Task: estimate the RPBE-D3//r2SCAN+rVV10 result for OH adsorbed on amorphous SiO2 with 4.1 OH per nm² (coverage 0.69 per nm², intact) (remark: the same calculation in r2SCAN+rVV10 missed its lab check; distant slab atoms move, so it may depend on the cell's size; one small patch, and a learned potential made the glass; the surface is metastable, as it has a lower form; a bond of the surface opens).
Answer: E_ad (negative values indicate attraction to the surface) -1.01 eV

Task: estimate the r2SCAN result for an In atom (neighbours O at 2.07, 2.10, 2.14, 2.22 and 2.24 Å; nearest metal Zn at 3.17 Å; 4.54 Å from the defect) at an O vacancy (charge +1; the missing O was bonded to 2 In and 1 Ga; nearest metals Ga at 1.8 Å, In at 2.3 Å, In at 2.6 Å, Zn at 2.7 Å and Ga at 3.1 Å) in a-InGaZnO4 (low density, 4.75 g/cc) (remark: not checked against measurements; a learned potential made the glass; this method's Ga and In couplings were 30 to 70% too small in two measured radicals; the isotropic part lacks core polarization; this form is never the stable one in HSE06).
Answer: isotropic ¹¹⁵In HFCC 89.0 MHz, principal ¹¹⁵In hyperfine coupling constant of least magnitude 87.3 MHz, ¹¹⁵In hyperfine coupling tensor principal component (intermediate in magnitude) 87.8 MHz and ¹¹⁵In hyperfine interaction along the principal axis of strongest coupling 91.8 MHz